DFT results

* orthorhombic Mo2W3V3 [Immm], (010) surface, film 10.9 angstroms in thickness: r²SCAN mean nearest-neighbor separation 2.635 Å, film thickness t from the outermost nuclear positions 8.726 Å, shortest interatomic distance 2.610 Å
* Ca2Pd3Sb [P63/mmc], (10-10) surface, 9.7 Å film: r²SCAN mean nearest-neighbor separation 2.805 Å, film thickness t from the outermost nuclear positions 8.240 Å, shortest interatomic distance 2.632 Å
* rhombohedral ZrSrPI [R3m], (11-20) surface, film 6.1 angstroms in thickness: r²SCAN mean nearest-neighbor separation 2.777 Å, film thickness t from the outermost nuclear positions 4.532 Å, shortest interatomic distance 2.512 Å
* cubic RaTe [Fm-3m], (001) surface, film 10.7 angstroms in thickness: HSE06 mean nearest-neighbor separation 3.574 Å, film thickness t from the outermost nuclear positions 7.226 Å, shortest interatomic distance 3.536 Å
* hexagonal SnRh2Y [P63/mmc], (10-10) surface, film 11.5 angstroms in thickness: r²SCAN mean nearest-neighbor separation 2.671 Å, film thickness t from the outermost nuclear positions 10.01 Å, shortest interatomic distance 2.594 Å
* tetragonal CrTi4Ge3 [I4/mcm], (101) surface, film 8.8 angstroms in thickness: PBEsol mean nearest-neighbor separation 2.499 Å, film thickness t from the outermost nuclear positions 7.582 Å, shortest interatomic distance 2.116 Å
* Au4SiGeO6 [P1]: r²SCAN (remark: doubtful: two programs disagree under PBEsol) mean nearest-neighbor separation 1.787 Å, length of lattice vector a 5.161 Å, b-axis length 6.471 Å, average nearest-neighbor distance around Ge (CN = 4) 1.767 Å
* orthorhombic CuTaGe [Pnma], (001) surface, film 7.4 angstroms in thickness: r²SCAN mean nearest-neighbor separation 2.506 Å, film thickness t from the outermost nuclear positions 6.256 Å, shortest interatomic distance 2.410 Å
* tetragonal AgYCa2 [P4mm], (110) surface, film 10.3 angstroms in thickness: r²SCAN mean nearest-neighbor separation 3.198 Å, film thickness t from the outermost nuclear positions 8.052 Å, shortest interatomic distance 2.940 Å
* YIrSi [Pnma], (010) surface, 6.3 Å film: r²SCAN mean nearest-neighbor separation 2.552 Å, film thickness t from the outermost nuclear positions 4.533 Å, shortest interatomic distance 2.354 Å
* trigonal PdF3 [P321], (10-10) surface, film 10.9 angstroms in thickness: r²SCAN mean nearest-neighbor separation 1.937 Å, film thickness t from the outermost nuclear positions 8.783 Å, shortest interatomic distance 1.850 Å
* Ta2RuSi2 [C2/m], (100) surface, 8.6 Å film: r²SCAN mean nearest-neighbor separation 2.479 Å, film thickness t from the outermost nuclear positions 7.760 Å, shortest interatomic distance 2.331 Å